Calculated properties

## Sc2TiO5 in Cmcm, (010) surface, 10.2 Å film
PBEsol results
conduction band minimum below the vacuum level: 3.65 eV

## CsHSe, slab cut parallel to the (100) plane, thickness t ≈ 10 Å (ordered-cell indices), Tl substitution at the outermost Cs sites
PBEsol+D3(BJ) results
conduction band minimum below the vacuum level: 2.43 eV